DFT results

C segregated to the coincidence interface between Ir(111) and N-terminated wurtzite AlN(000-1), one solute atom per 0.77 nm², matched at 4:3 surface cells, rotated by 30°, AlN strained by 1% and 1% / DFT (PBEsol) (remark: not checked against measurements; an idealized interface, with no sites tried inside the AlN) / minimum segregation energy over all sites, relative to an interstitial site in bulk Ir (negative if bound) -1.57 eV
aluminum in Fm-3m, pair of hydrogen and nitrogen interstitials, 108-site supercell / DFT (r2SCAN) (remark: not checked against measurements; only an order of magnitude, with no vibrational entropy) / equilibrium log₁₀[c_pair/(c1 c2)] in dilute solution at 100 °C (c1 and c2 for unpaired atoms, all concentrations per host atom) 3.0 / equilibrium log₁₀[c_pair/(c1 c2)] in dilute solution at 400 °C (c1 and c2 for unpaired atoms, all concentrations per host atom) 2.1
niobium in Im-3m, glide on (110) with slip vector 1/2[1-11] / DFT (r2SCAN) (remark: not checked against measurements) / unstable stacking fault energy γ_usf with relaxation only normal to the slip plane 670 mJ/m² / normalised shear displacement at the peak of the γ-line, out-of-plane relaxation only 0.5 / peak restoring shear stress from the GSFE curve, normal-only relaxation 7.83 GPa
aluminum nitride in P6_3mc, B replacing Al at the I2 fault, (0001) plane,, charge 0 / PBEsol on r²SCAN geometries (remark: not checked against measurements) / E_seg at the site nearest the fault plane, negative for binding 0.089 eV / E_seg at the most stable site near the fault, negative for binding -0.004 eV
3C-SiC (space group F-43m) doped with 1.8×10²¹ cm⁻³ Sb occupying 3.7% of the C sites, periodic array of neutral dopants, at the undoped r2SCAN lattice, no spin-orbit coupling / TASK on r²SCAN geometries (remark: not checked against measurements) / change in CBM energy due to doping, with the host atom cores as reference -0.238 eV / CBM spectral weight 93 % / CBM weight on Sb 5.4 %
corundum (alumina), pair made of a carbon-on-aluminum substitution and a fluorine-on-oxygen substitution, charge 0, C1 symmetry, atom: the defect's C, with 3 O and 1 Al as neighbours / DFT (r2SCAN) / Einstein frequency along the stiffest axis (all other atoms fixed) 878 cm-1 / Einstein-oscillator wavenumber ν̃_E for one atom vibrating along its second-stiffest axis in an otherwise rigid lattice 729 cm-1 / single-atom vibrational frequency in the softest direction with all other atoms frozen 697 cm-1
WO2Cl2 + H2O → WO(OH)2Cl2 addition transition state in the gas phase, singlet path / ωB97X-D3(BJ) / bond-breaking H···O distance 1.24 Å / breaking-bond H-O MBO 0.42 / r(W–O) for the bond being formed 2.11 Å / Mayer bond order of the developing tungsten–oxygen bond 0.65 / r(H–O) for the bond being formed 1.21 Å / Mayer bond order of the developing hydrogen–oxygen bond 0.47
amorphous oxide with a metal composition of In:Ga:Zn = 5:1:3, O atom (bonded to 3 In and 1 Zn at 2.06 to 2.27 Å), defect-free, quenched sample 3 / LAK on r²SCAN geometries (remark: such values missed their lab check; a learned potential made the glass) / nuclear quadrupole coupling constant C_Q of ¹⁷O 2.23 MHz
gas-phase dissociation SiMe3(OAc)⁻ → SiMe2(OAc)⁻ (rearranged) + CH3 / ωB97M-V//ωB97X-D3(BJ) (remark: not checked against measurements; the ion is at best metastable) / dissociation energy D_0 1.73 eV
amorphous oxide with a metal composition of In:Ga:Zn = 1:1:4, In atom (with a share of the trapped electrons; neighbours O at 2.17, 2.20, 2.23, 2.27 and 2.57 Å; nearest metal Ga at 2.82 Å; 1.77 Å from the defect) at an O vacancy (charge 0; the missing O was bonded to 1 In, 1 Ga and 1 Zn; nearest metals Ga at 1.4 Å, In at 1.8 Å, Zn at 2.5 Å, In at 3.5 Å and In at 3.5 Å) / DFT (r2SCAN) (remark: a learned potential made the glass) / gain ΔNs in sphere-integrated s-state occupation, referenced to the same atom in the defect-free system 0.08
aqueous reaction of the singlet octahedral complex [SiF5(H2O)]⁻ to give the singlet trigonal-bipyramidal complex [SiF5]⁻, balanced by liquid water / ωB97M-V/SMD//B3LYP-D4 with 12 explicit outer waters and a learned potential's vibrations (remark: not checked against measurements; unsure by about 10 kJ/mol) / standard Gibbs energy change (ΔG°, 25 °C) 53.0 kJ/mol
gas-phase ion-pair formation e⁻ + Pd(hfac) → Pd⁺ + hfac⁻ + e⁻, hfac: hexafluoroacetylacetonato / ωB97M-V//ωB97X-D3(BJ) (remark: not checked against measurements) / 0 K thermochemical threshold energy 7.07 eV
amorphous Si3N4 surface with 4.3 NH2 and 4.3 NH groups per nm², surface Si atom (bonded to 3 N, and to N of the adsorbate; 1.3 Å below the adsorbate-free surface's top heavy atom) beside intact adsorbed Zr(NMe2)4, coverage 0.86 per nm² / r²SCAN on r²SCAN+rVV10 geometries (remark: one small patch, and a learned potential made the glass; the surface is metastable, as it has a lower form; partly dissociated, with a bond stretched by over 18%; a bond of the surface opens) / ground-state Bader charge of Si 3.06 e / Bader charge on Si in the core-hole state, including the charge of the hole 2.96 e
a-InGaZnO4 with 6.9 OH/nm², reaction O-H* + O-SiCl3* → (O)2SiCl2* + HCl (later ligand exchange; following O-H* + SiCl4 → O-SiCl3* + HCl; the grafted Si is bonded to one O of the surface), 1.16 nm² cell / r²SCAN+rVV10 (remark: one patch of a glass that a learned potential made) / zero-point correction to the activation barrier 0.03 eV
gas-phase reaction SnH3(NHtBu) → SnH2 + tBuNH2 / CCSD(T)//PBE0-D3(BJ) (remark: not checked against measurements) / ΔH‡ (298 K), one step 190.7 kJ/mol
HfCuGa in P63/mmc, r2SCAN structure / DFT (r2SCAN) (remark: the lattice has imaginary phonons at 295 K in one or more functionals) / ρλ along the a axis at constant λ 11.4 ×10⁻¹⁶ Ω m² / resistivity–mean free path product for transport along c, constant-λ approximation 8.98 ×10⁻¹⁶ Ω m² / ρλ (constant λ, from direction-averaged σ) 10.5 ×10⁻¹⁶ Ω m²